{"formula": "LaHg2", "sg": "P6/mmm", "case": "-2% biaxial strain in the (0001) plane", "xc": "DFT (r2SCAN)", "softest optical mode frequency at q = 0 (negative if unstable) [cm-1]": 43.85}